DFT results

* ordered AlAs₀.₅P₀.₅ [No. 115]: PET-MAD-S 1.6 (machine-learned potential) mean atomic volume 21.7 Å³ per atom
* In₄TeSeS₂ [No. 8], sheet, thickness of 2 layers: LDA (remark: doubtful) valence band maximum below the vacuum level 6.04 eV
* intermetallic RuIr [No. 187], (112̄0)-oriented surface, 5.5 Å thick film: MACE-MPA-0 (machine-learned potential) E_surf 3.18 J/m^2
* HfSn₃S₆Se₂, sheet: PBEsol ΔE_mix vs. isostructural 2D Sn₂S₃Se and 2D Hf₂S₃Se 46.33 meV atom⁻¹
* 1H-CaAlSi, (112̄0)-oriented surface, 4.2 Å thick film: MACE-MPA-0 (machine-learned potential) E_surf 0.96 J/m^2
* PtPd₅GeSi₂ [No. 1], neutral Ge on the Pd site (site 5 of 5), 27-atom supercell, referenced to the pure elements: PBEsol defect formation energy 1.90 eV
* Sc₄O₃SeS₂ [No. 5]: PBE mean S–neighbor distance (4 nearest neighbors) 2.564 Å, mean Se–neighbor distance (4 nearest neighbors) 2.653 Å
* scandium gallium oxide (ScGaO₃) [No. 155]: PBE theoretical VBM–CBM gap 3.96 eV